AM05 run on TiTaN2 (P-3m1), neutral Ti-on-Ta antisite, 36-atom cell finished: mean density of states in a window of roughly ±0.4 eV centred on EF = 0.542 states/eV per atom
SCAN run on Nb₂CN (No. 164) finished: mean density of states in a window of roughly ±0.4 eV centred on EF = 0.368 states/eV per atom
GGA-PBEsol run on WC-type NbN, Zr replacing Nb, on 1 of 18 sublattice sites finished: mean density of states in a window of roughly ±0.4 eV centred on EF = 0.186 states/eV per atom
r²SCAN run on Si6C5Ge (Pmm2) finished: mean density of states in a window of roughly ±0.4 eV centred on EF = 0.067 states/eV per atom
GGA-PBEsol run on NbMoSe₄ (No. 187), Cl replacing Se (next to 3 Nb), on 1 of 16 sublattice sites finished: mean density of states in a window of roughly ±0.4 eV centred on EF = 0.293 states/eV per atom
rVV10 run on BaGa5 (P6/mmm) finished: mean density of states in a window of roughly ±0.4 eV centred on EF = 0.452 states/eV per atom
DFT-LDA run on TiMoS₂Te₂ (No. 187), P replacing S, on 1 of 8 sublattice sites (remark: doubtful) finished: mean density of states in a window of roughly ±0.4 eV centred on EF = 0.568 states/eV per atom
rev-vdW-DF2 run on TaNbC2 (Pmm2) finished: mean density of states in a window of roughly ±0.4 eV centred on EF = 0.760 states/eV per atom